Calculated properties

Cu<sub>2</sub>C<sub>5</sub>NH<sub>4</sub>SCl (Pc) | r²SCAN | electron effective mass 2.30 m0
MgCdGe2O6 (C2/c) | r²SCAN | electron effective mass 0.33 m0
Li<sub>4</sub>Sr<sub>3</sub>Si<sub>2</sub>N<sub>6</sub> (C2/m) | r²SCAN | electron effective mass 0.75 m0
PbGaTaO<sub>5</sub> (C2/c) | r²SCAN | electron effective mass 1.20 m0
CaCu<sub>2</sub>F<sub>6</sub> (I4/mmm) | r²SCAN | electron effective mass 3.80 m0
Cs3IF2 (Immm) | r2SCAN+rVV10 | electron effective mass 0.42 m0
La<sub>5</sub>Y<sub>11</sub>O<sub>24</sub> (P1) | r²SCAN | electron effective mass 0.66 m0
LiSc(CN2)2 (Pbcn) | r²SCAN | electron effective mass 2.10 m0
iron(III) oxyfluoride (P2<sub>1</sub>) | r2SCAN+U | electron effective mass 9.70 m0
K<sub>2</sub>VI<sub>5</sub> (C2) | r2SCAN+U+rVV10 | electron effective mass 5.50 m0
Bi2NiPtO6 (R3) | r2SCAN+U | electron effective mass 0.68 m0
Gd2ZnO4 (C2/m) | r²SCAN | electron effective mass 0.56 m0
NaAcFeH<sub>6</sub> (P3m1) | r²SCAN | electron effective mass 1.10 m0
Rb<sub>6</sub>Ge<sub>2</sub>O<sub>7</sub> (P2<sub>1</sub>/c) | r²SCAN | electron effective mass 0.41 m0
Ag<sub>2</sub>ZnBr<sub>4</sub> (I-42m) | r2SCAN+rVV10 | electron effective mass 0.30 m0
MgMn<sub>2</sub>SnO<sub>6</sub> (R3) | r2SCAN+U | electron effective mass 1.50 m0
BaP3 (P21/c) | r2SCAN+rVV10 | electron effective mass 0.96 m0
BaIn<sub>2</sub>HfF<sub>8</sub> (P2/m) | r²SCAN | electron effective mass 0.72 m0
HgAl<sub>2</sub>Te<sub>3</sub>Se (P1) | r2SCAN+rVV10 | electron effective mass 0.22 m0
(NH<sub>4</sub>)<sub>2</sub>SO<sub>3</sub>·H<sub>2</sub>O (P2<sub>1</sub>/c) | r2SCAN+rVV10 | electron effective mass 1.20 m0
La<sub>2</sub>ZnSnS<sub>5</sub> (Cmc2<sub>1</sub>) | r²SCAN | electron effective mass 1.10 m0
La3MnO6S3W (#176) | r²SCAN | electron effective mass 32.00 m0
Tl<sub>3</sub>BS<sub>4</sub> (C2) | r2SCAN+rVV10 | electron effective mass 0.47 m0
Ba<sub>2</sub>Cd<sub>2</sub>P<sub>3</sub> (C2/m) | r2SCAN+rVV10 | electron effective mass 0.44 m0